Calculated properties

With r²SCAN+rVV10, we obtain for Ir4SnBi12 (space group Im-3) a volume of 27.1 Å³ per atom.
Calculations on ScAu₄Zn₃ (space group P4/mmm) with r²SCAN yield a volume of 16.6 Å³ per atom.